Calculated properties

Li3Zn2SbO6 (C2/m) (pair: Li Zn) was studied in PET-MAD, in a cluster expansion on structures that the potential relaxed and DFT didn't, where its order–disorder temperature TOD from a cluster expansion (CE) of ML-potential energies equals 390 K, its complete disordering temperature (MLIP-based cluster expansion) equals 1450 K, its antisite concentration at 1000 K from a cluster expansion fitted to a machine-learned potential equals 50.5 % and its cluster-expansion ordering energy based on a machine-learned interatomic potential equals 14 meV per atom. Within PET-MAD, in a cluster expansion on structures that the potential relaxed and DFT didn't, LaCu4Al6 (P-6m2) (pair: Al Cu) is found to have an order–disorder temperature TOD from a cluster expansion (CE) of ML-potential energies of 2050 K, an antisite concentration at 1000 K from a cluster expansion fitted to a machine-learned potential of 2.9 % and a cluster-expansion ordering energy based on a machine-learned interatomic potential of 107 meV per atom. Within PET-MAD, in a cluster expansion on structures that the potential relaxed and DFT didn't, Ag2HgGeS4 (Pc) (pair: Ag Hg) is found to have an order–disorder temperature TOD from a cluster expansion (CE) of ML-potential energies of 350 K, a complete disordering temperature (MLIP-based cluster expansion) of 640 K, an antisite concentration at 1000 K from a cluster expansion fitted to a machine-learned potential of 63.4 % and a cluster-expansion ordering energy based on a machine-learned interatomic potential of 13 meV per atom. BaPd3Cu2 (P6/mmm) (pair: Cu Pd) was studied in PET-MAD, in a cluster expansion on structures that the potential relaxed and DFT didn't, where its order–disorder temperature TOD from a cluster expansion (CE) of ML-potential energies equals 1030 K, its antisite concentration at 1000 K from a cluster expansion fitted to a machine-learned potential equals 22.9 % and its cluster-expansion ordering energy based on a machine-learned interatomic potential equals 57 meV per atom.